Simulation summary

r2SCAN predicts that a sheet of Bi4Sb2Te9 has an ionization potential (IP) of 5.28 eV.